DFT results

rVV10 run on Pt4SSe7 in P3m1, Rh substituting for Pt (site 4 of 4), 1 in 12 finished: energy of substitution = -0.3 eV
PET-MAD-S 1.6 (machine-learned potential) run on rhombohedral Hg2Zn3SeTe4 in R3m, No. 160 finished: C44 = 16.13 GPa, ν (Hill average) = 0.317, longitudinal sound speed in the polycrystalline material = 3.263 km/s, transverse elastic wave velocity in the polycrystal = 1.688 km/s, Debye characteristic temperature from elastic data = 181.0 K
PBEsol+DMFT run on MnNi3 in P63/mmc, Cd substituting for Mn, 1 in 6 finished: maximum dynamically screened moment of a d shell in the paramagnetic state = 3.515 μB, maximum instantaneous local moment of a d shell = 3.681 μB
PBEsol+D3(BJ) run on BeAg2GeSe4 in I-4, Bi substituting for Se, 1 in 16 finished: total magnetization of the cell = 0.960 μB, maximum local spin moment = 0.186 μB
r²SCAN run on monoclinic Fe5O8 (100) surface in C2/m, No. 12, 14.3 Å slab finished: electronic DOS in a window of about ±0.2 eV centered on the Fermi energy = 0.158 states/eV per atom, spin polarisation of the electronic states near the Fermi level = -53.79 %, maximum local spin moment = 4.044 μB
HSE06 run on CaPd2NiGa4 in R-3m (remark: doubtful: it includes the strain energy of another functional's geometry) finished: ΔEf = -0.6 eV atom⁻¹
r²SCAN run on trigonal LiCaGaF6 (11-20) surface in P312, No. 149, 7.6 Å slab finished: surface energy = 0.8 J m⁻²
r²SCAN run on monoclinic W2P3 in C2/m, No. 12, point defect v_P⁰ (site 1 of 3), supercell of 30 atoms finished: average outward displacement of the defect's nearest neighbors = 0.016 Å, largest displacement magnitude among host-lattice atoms = 0.122 Å
vdW-DF-cx run on orthorhombic BaSrCdPBi (100) surface in Cmc2_1, No. 36, 9.2 Å slab finished: ionisation energy = 3.1 eV
vdW-DF-C09 run on monoclinic GeSi3C3Sn in Pm, No. 6, point defect As_Sn, 1 of 4 replaced finished: electronic DOS in a window of about ±0.4 eV centered on the Fermi energy = 0.081 states/eV per atom
r2SCAN+D3(BJ) run on hexagonal tantalum(IV) selenide (TaSe2) in P-6m2, No. 187, ultrathin sheet, number of layers: 4 finished: mean nearest-neighbour distance = 2.592 Å, height difference Δz between the highest and lowest atoms = 22.59 Å, mean interlayer d-spacing = 6.422 Å
r2SCAN+SOC run on cubic SnCoGe in F-43m, No. 216, point defect As_Ge, 1 of 8 replaced finished: electronic DOS in a window of about ±0.4 eV centered on the Fermi energy = 0.509 states/eV per atom
HSE06 run on AlBAs2 in P-4m2, (100) surface, 16.4 Å film finished: EA = 4.3 eV
r2SCAN-L run on CoRhAs2 in P21/m, (010) surface, 3.5 Å film (remark: doubtful: it includes the strain energy of another functional's geometry) finished: surface energy = 0.5 J m⁻²
PBEsol run on B2 VRu in Pm-3m, Cu substituting for V, 1 in 16 finished: electronic DOS in a window of about ±0.4 eV centered on the Fermi energy = 1.291 states/eV per atom
r²SCAN run on tetragonal Mg4Sc3Ag in P4/mmm, No. 123, point defect Hf_Sc (14-fold site), 1 of 12 replaced finished: lattice parameter a = 3.491 Å, c-axis length = 14.29 Å, mean dopant-site bond length (CN = 14) = 3.268 Å, ΔV/V (per-atom volumes) = -0.703 %
r²SCAN run on Zr3Mn2Zn in P4/mmm, (110) surface, 9.0 Å film finished: electronic DOS in a window of about ±0.2 eV centered on the Fermi energy = 0.847 states/eV per atom, spin polarisation of the electronic states near the Fermi level = -42.31 %, maximum local spin moment = 3.187 μB
mTASK run on monoclinic AgGaP2S6 in C2, No. 5 finished: harmonic mean of the directional hole effective masses = 0.958 m0, median energy of optical transitions = 7.356 eV
PET-OMat-S (machine-learned potential) run on monoclinic InGa4As4Sb in Cm, No. 8 finished: volume = 26 A^3/atom
HSE06 run on orthorhombic MgCd2SSe2 in Cmc2_1, No. 36 finished: lattice parameter a = 12.75 Å, length of lattice vector b = 7.330 Å, c-axis length = 6.882 Å, ρ_calc = 4.536 g/cm3, mean nearest-neighbour distance = 2.530 Å, minimum atomic pair distance r_min = 2.453 Å
PBEsol run on Cd4SnSe5 in I4/mmm finished: volume = 23 A^3/atom
r2SCAN+SOC run on cubic MgScAu2 (110) surface in Fm-3m, No. 225, 7.0 Å slab finished: electronic DOS in a window of about ±0.2 eV centered on the Fermi energy = 0.472 states/eV per atom
DD-r2SCANH run on tetragonal germanium(IV) sulfide (GeS2) in I-42d, No. 122 finished: computed largest Eg near the Fermi energy = 4.208 eV, computed energy of the lowest unoccupied state relative to the highest occupied state = 4.208 eV; vs expt.: GeS2 (phase not stated): band gap 3.4 eV
PBEsol run on tetragonal Mg2ScZn in P4mm, No. 99, point defect Al_Zn, 1 of 8 replaced finished: electronic DOS in a window of about ±0.4 eV centered on the Fermi energy = 0.678 states/eV per atom